compound & symmetry & functional & remark & ΔE$_{mix}$ vs. C2/m Ag$_{3}$Cu$_{2}$Cl$_{5}$ and C2/m Li$_{3}$Cu$_{2}$Cl$_{5}$ [meV atom⁻¹] \\
\hline
Li$_{2}$AgCu$_{2}$Cl$_{5}$ & C2/m, No. 12 & MACE-MPA-0 (machine-learned potential) & doubtful: the cell and its end members may not have kept one structure & -2.728 \\